DFT results

- MoRhP (Pnma): r²SCAN real part of the dielectric function at 633 nm 11, absorptive part ε2 of the complex permittivity for 633 nm light 28
- Pd-Pt-Al compound Pd₅Pt₅Al₂ (C2/m, #12): r²SCAN volume 15 Å^3/atom
- lead protactinium sulfide (Pb₂Pa₂S₇) (Imm2, #44): r²SCAN shortest Pb–S bond length 2.64 Å, shortest Pa–S bond length 2.68 Å
- Ta-V-W compound TaVW₆ (Cmmm, #65): r²SCAN elastic stiffness C11 498 GPa, elastic stiffness C12 187 GPa, elastic stiffness C13 189 GPa, elastic stiffness C22 456 GPa, elastic stiffness C23 226 GPa, elastic stiffness C33 454 GPa
- hcp Ho (P63/mmc): r²SCAN reflectance (λ = 450 nm) 54 %, reflectance (λ = 550 nm) 54 %, reflectance (λ = 633 nm) 52 %, reflectance (λ = 650 nm) 52 %
- La3Cu2In7 (Cmmm): r²SCAN In 5s electron count per atom (filled states) 1.1, centroid of the occupied In 5s PDOS (EF = 0) -5.41 eV, In 5p electron count per atom (filled states) 2.1, centroid of the occupied In 5p PDOS (EF = 0) -2.27 eV
- Y-Pt-Ga compound YPtGa₃ (I4mm, #107): r²SCAN interband ε2 at 3 eV 13, interband ε2 at 5 eV 8.1
- SrNiGeN (P4/nmm, #129): r²SCAN reflectance (λ = 450 nm) 32 %, reflectance (λ = 550 nm) 34 %, reflectance (λ = 633 nm) 40 %, reflectance (λ = 650 nm) 40 %
- Zr-Ru-Ga compound Zr₅Ru₆Ga (Immm, #71): r²SCAN shortest Zr–Ru bond length 2.70 Å, shortest Ru–Ga bond length 2.79 Å
- cesium strontium protactinium selenide (Cs₂SrPaSe₄) (P2/m, #10): r2SCAN+rVV10 m*_DOS (electrons) 2.8 m_e, effective density of states in the conduction band at room temperature 1.2e+20 cm^-3, energy of the next same-spin conduction band above the lowest conduction band 0.11 eV, hole density-of-states effective mass 24 m_e, Nv at room temperature 2.9e+21 cm^-3, spacing between the uppermost valence band and the next one of like spin 1.42 eV
- Cr-Ru compound Cr₂Ru (Fd3̄m, #227): r²SCAN volume 12 Å^3/atom
- BiMnO(PO₄) (P2₁/c, #14): r2SCAN+U average spin moment ms per Mn site including the moments it induces 5 μ_B
- Ta-Nb compound TaNb₂ (Cmmm, #65): r²SCAN formation energy 0.0 eV/atom
- rubidium lithium magnesium bromide (RbLiMgBr₄) (P2₁/m, #11): r2SCAN+rVV10 shortest Mg–Br bond length 2.47 Å, shortest Li–Br bond length 2.51 Å, shortest Rb–Br bond length 3.37 Å
- cesium nickel telluride (Cs₂NiTe₂) (Immm, #71): r2SCAN+rVV10 shifted to the HSE06 gap calculated absorption edge offset above Eg 0.87 eV, E_onset (direct absorption, α = 10/μm) 2.97 eV, α_direct at λ = 589 nm 0.00 per μm, ideal solar cell efficiency for a 0.5 μm thick absorber with direct absorption only 7.5 %
- LaAgTeS (R3̄m, #166): HSE06 calculated Eg 2.4 eV